Calculations on a free-standing (110) film of 5 cation layers cut from polar orthorhombic (Pmn21) HfO2 (indexed on a 3.4 × 5.1 × 3.8 Å cell, at -1.5% biaxial strain, bare) with r2SCAN+rVV10 (remark: not checked against measurements; the k-mesh can miss a band edge) yield a VBM depth below the mean vacuum level of the two faces of 7.05 eV, an E_vac − E_CBM averaged over both faces of 2.88 eV and a theoretical band-gap energy (counting any surface states) of 4.2 eV.

With r2SCAN+rVV10, we obtain for a free-standing (001) film of 6 cation layers cut from polar orthorhombic (Pca21) ZrO2 (polar axis c, with 2 × (F⁻ added on the positive face and O replaced by F on the negative face) per 27 Å² cell, faces named by its polarization as cut) (remark: not checked against measurements; the film left that phase as it relaxed, and what it became depends on the search; the k-mesh can miss a band edge) an ionization potential E_vac − E_VBM at the positively polarized surface of 7.63 eV, a VBM depth below the vacuum level of the negative polar face of 7.63 eV, an electron affinity of the positive polar surface of 3.48 eV, an electron affinity (EA) on the face with negative polarisation charge of 3.48 eV and a theoretical band-gap energy (counting any surface states) of 4.2 eV.

With r2SCAN+rVV10, we obtain for a vacuum-separated Hf0.5Zr0.5O2 (110) slab containing 3 cation layers and constructed from the monoclinic structure (space group P21/c) (Hf and Zr in alternate planes, bare) (remark: the same calculation in HSE06 missed its lab check; it may have no barrier to the lower form; only metastable; the k-mesh can miss a band edge) an ionization energy from the bulk VBM at the surface with the higher vacuum level of 5.98 eV and an E_vac − E_VBM(bulk) on the side with the lower vacuum level of 5.94 eV.